DFT results

clean (100)-oriented TiN surface, reaction RuCp2 → C10H9Ru* + H* (by C-H scission, with the H going to the surface's N; RuCp2 = bis(cyclopentadienyl)ruthenium) at a full inhibitor layer of ethanol (bound by EtOH → C2H5O* + ½ H2; 6.7 per nm²), less one molecule per cell,, cell footprint 1.78 nm², gas pressure set to 10 Pa by transition-state theory on r²SCAN+rVV10 (remark: not checked against measurements; a lower path may exist; with estimated vibrations) => log10 of the rate constant of the reverse reaction in s⁻¹ at 250 °C 11.3
bare W(110) surface, reaction WOCl4 → WOCl3* + Cl* at a full inhibitor layer of butanethiol (bound by BuSH → C4H9* + S* + ½ H2; 2.7 per nm²), cell footprint 1.48 nm², gas pressure set to 10 Pa by transition-state theory on optB88-vdW//r²SCAN+rVV10 (remark: not checked against measurements; an unconfirmed saddle; each molecule is taken to wait as the bound ion; the inhibitors move aside, over an unknown barrier; the top may be a constrained point on the way into the layer; with estimated vibrations) => log10 of the rate constant of the reverse reaction in s⁻¹ at 400 °C 3.8
amorphous SiO2 with 4.1 OH/nm², reaction O-H* + MoOF4 → O-MoOF3* + HF at a full inhibitor layer of bis(dimethylamino)dimethylsilane (bound by SiMe2(NMe2)2 + H* → SiC4H12N* + C2H7N; 2.1 per nm²), less one molecule per cell,, cell footprint 1.45 nm², gas pressure set to 10 Pa by transition-state theory on HSE06-D3(BJ)//r²SCAN+rVV10 (remark: not checked against measurements; one patch of a glass that a learned potential made; the reference layer relaxed to a lower form; the slab has a lower form; with estimated vibrations) => log10 of the rate constant of the reverse reaction in s⁻¹ at 400 °C 10.7, Arrhenius-form activation energy for release of the gaseous product from the surface at 400 °C 0.36 eV, log10[k_des(product) (s⁻¹)] at 400 °C 12.4, log10 of the reaction probability at 400 °C -5.2
amorphous TiO2 with 4.1 OH/nm², reaction [C4H9S]* + MoCl5 → Cl* + [C4H9S]MoCl4 at a full inhibitor layer of butanethiol (bound by BuSH + OH* → C4H9S* + H2O; 2.7 per nm²), less one molecule per cell,, cell footprint 1.46 nm², gas pressure set to 10 Pa by transition-state theory on HSE06-D3(BJ)//r²SCAN+rVV10 (remark: not checked against measurements; from a constrained structure, not a true saddle; in the adsorbed product the ligand only bridges to the surface; one patch of a glass that a learned potential made; the products lie above the transition state; with estimated vibrations) => log10 of the rate constant of the reverse reaction in s⁻¹ at 400 °C 12.7
bare Ru(0001) surface, reaction [C2H3O2]* + HfCl4 → Cl* + [C2H3O2]HfCl3* at a full inhibitor layer of acetic acid (bound by AcOH → C2H3O2* + ½ H2; 7.6 per nm²), cell footprint 1.57 nm², gas pressure set to 10 Pa by transition-state theory on rev-vdW-DF2//r²SCAN+rVV10 (remark: not checked against measurements; a chelated product may be lower; a product has no bond to the surface, and might desorb; with estimated vibrations) => log10 of the rate constant of the reverse reaction in s⁻¹ at 250 °C -7.1
amorphous HfO2 with 6.7 OH/nm², reaction [C4H9O3P]H* + Hf(OtBu)4 → [C4H9O3P]Hf(OtBu)3* + tBuOH (Hf(OtBu)4 = tetrakis(tert-butoxo)hafnium) at a full inhibitor layer of butylphosphonic acid (bound by BuPO3H2 + OH* → PC4H10O3* + H2O; 3.3 per nm²), less one molecule per cell,, cell footprint 1.19 nm², gas pressure set to 10 Pa by transition-state theory on HSE06-D3(BJ)//r²SCAN+rVV10 (remark: not checked against measurements; one patch of a glass that a learned potential made; other bonds change too; with estimated vibrations) => log10 of the rate constant of the reverse reaction in s⁻¹ at 250 °C 7.7, Arrhenius-form activation energy for release of the gaseous product from the surface at 250 °C 0.64 eV, log10[k_des(product) (s⁻¹)] at 250 °C 12.9
wurtzite CoO(0001) with 5.7 bridging OH per nm² (a model of cobalt's native oxide), reaction [C2H3O2]* + MoCl5 → Cl* + [C2H3O2]MoCl4* at a full inhibitor layer of acetic acid (bound by AcOH + OH* → C2H3O2* + H2O; 5.7 per nm²), 1.40 nm² cell, gas at 10 Pa by transition-state theory on rev-vdW-DF2//r²SCAN+rVV10 (remark: not checked against measurements; from a constrained structure, not a true saddle; its electronic state is in doubt; other bonds change too; this method nearly closes the oxide's gap; with estimated vibrations) => log10 of the rate constant of the reverse reaction in s⁻¹ at 400 °C 8.4
bare Mo(110) surface, reaction C2F3O* → CF3* + CO* at a full inhibitor layer of CF3COOH (bound by CF3COOH → C2OF3* + O* + ½ H2; 3.9 per nm²), 1.54 nm² supercell by transition-state theory on optB88-vdW//r²SCAN+rVV10 (remark: r2SCAN+rVV10 missed its lab check on layers' densities and losses; the products may lie far above their lowest places) => log10 of the rate constant of the reverse reaction in s⁻¹ at 250 °C 8.8
amorphous Al2O3 with 7.2 OH/nm², reaction O-H* + AsH3 → O-AsH2* + H2, cell footprint 1.11 nm², gas pressure set to 10 Pa by transition-state theory on ωB97M-V//r²SCAN+rVV10 (remark: r2SCAN+rVV10 missed its lab check on sticking probabilities; a lower path may exist; a product has no bond to the surface, and might desorb; includes a surface proton's move; one patch of a glass that a learned potential made; the slab has a lower form) => log10 of the rate constant of the reverse reaction in s⁻¹ at 250 °C -3.0
bare Cu(111), reaction [C5H7O2]* + HfCp(NMe2)3 → NMe2* + [C5H7O2]Hf(C5H5)(NMe2)2* (HfCp(NMe2)3 = (cyclopentadienyl)tris(dimethylamido)hafnium) at a full inhibitor layer of acetylacetone (enol) (bound by Hacac → C5H7O2* + ½ H2; 2.7 per nm²), less one molecule per cell,, 1.48 nm² cell, gas at 10 Pa by transition-state theory on rev-vdW-DF2//r²SCAN+rVV10 (remark: not checked against measurements; a product has no bond to the surface, and might desorb; an unconfirmed saddle; with estimated vibrations) => log10 of the rate constant of the reverse reaction in s⁻¹ at 250 °C -2.5
amorphous Si3N4 with 4.3 NH2 and 4.3 NH per nm², carrying the product of Mo(C6H6)2 → Mo(C6H6)* + C6H6, reaction Mo(C6H6)* + H2 → MoH(C6H6)* + H* (with that H on an atom that held the fragment, with further changes of bonds), cell footprint 1.16 nm², gas pressure set to 10 Pa by transition-state theory on optB88-vdW//r²SCAN+rVV10 (remark: not checked against measurements; a lower path may exist; its edge-sharing tetrahedra may be unusually reactive; one patch of a glass that a learned potential made; other bonds change too; the precursor's own reaction is doubtful; the slab has a lower form) => log10 of the rate constant of the reverse reaction in s⁻¹ at 250 °C 1.9
amorphous WO3 with 4.1 OH per nm² (a model of tungsten's native oxide), reaction O-H* + Ru(EtCp)2 → O-Ru(EtCp)* + EtCpH (Ru(EtCp)2 = bis(ethylcyclopentadienyl)ruthenium) at a full inhibitor layer of acetic acid (bound by AcOH + OH* → C2H3O2* + H2O; 3.4 per nm²), less one molecule per cell,, 1.46 nm² cell, gas at 10 Pa by transition-state theory on r²SCAN+rVV10 (remark: not checked against measurements; from a constrained structure, not a true saddle; one patch of a glass that a learned potential made; with estimated vibrations) => log10 of the rate constant of the reverse reaction in s⁻¹ at 250 °C 10.9, log10 of the reaction probability at 250 °C -9.9